DFT results

At the r²SCAN+rVV10 level, monoclinic In32GeBi30Te (Cm, monoclinic) shows a density ρ of 8.67 g/cm³, an energy above the convex hull of competing phases of 26 meV atom⁻¹, an E_coh per atom of 2.64 eV per atom and a D(E_F) of 0.24 per eV per atom. At the r²SCAN level, monoclinic InAl2P3 (Cc, monoclinic) shows a density ρ of 3.28 g/cm³, an energy above the convex hull of competing phases of 3 meV atom⁻¹ and an E_coh per atom of 3.91 eV per atom. According to r²SCAN, tetragonal Pt6PbSn (I4/mmm, tetragonal) has a density ρ of 16.77 g/cm³, an E_coh per atom of 5.22 eV per atom and a D(E_F) of 0.78 per eV per atom. According to r²SCAN, CsYSc4Zr2N8 (P21/m) has a density ρ of 5.04 g/cm³, an energy above the convex hull of competing phases of 57 meV atom⁻¹ and an E_coh per atom of 6.24 eV per atom. At the r²SCAN+rVV10 level, hexagonal La3ZnAlS7 (P6_3, hexagonal) shows a density ρ of 4.42 g/cm³, an energy above the convex hull of competing phases of 7 meV atom⁻¹ and an E_coh per atom of 5.34 eV per atom. At the r²SCAN+U level, orthorhombic Sr17Ti14O45 (Amm2, orthorhombic) shows a density ρ of 4.85 g/cm³ and an energy above the convex hull of competing phases of 39 meV atom⁻¹. At the r²SCAN level, Na5TlC12(BH4)2 (P-3m1) shows a density ρ of 2.53 g/cm³, an energy above the convex hull of competing phases of 33 meV atom⁻¹, an E_coh per atom of 4.80 eV per atom and a D(E_F) of 0.19 per eV per atom. At the r²SCAN+D4 level, trigonal Y4Rh3O4(OH)2Se2S2 (P-3m1, trigonal) shows a density ρ of 6.08 g/cm³, an energy above the convex hull of competing phases of 102 meV atom⁻¹ and a D(E_F) of 0.19 per eV per atom. According to r²SCAN+rVV10, rhombohedral GaSiSe (R-3m, rhombohedral) has a density ρ of 4.22 g/cm³ and an E_coh per atom of 3.96 eV per atom. According to r²SCAN, triclinic Y6Hf12Ga4N9 (P-1, triclinic) has a density ρ of 10.09 g/cm³, an energy above the convex hull of competing phases of 24 meV atom⁻¹, an E_coh per atom of 6.37 eV per atom and a D(E_F) of 0.37 per eV per atom. At the r²SCAN level, tetragonal ThHfO4 (P-4m2, tetragonal) shows a density ρ of 10.35 g/cm³, an energy above the convex hull of competing phases of 164 meV atom⁻¹ and an E_coh per atom of 7.78 eV per atom. According to r²SCAN+rVV10, Sr3BSbN2 (P212121) has a density ρ of 4.26 g/cm³, an energy above the convex hull of competing phases of 64 meV atom⁻¹ and an E_coh per atom of 4.75 eV per atom.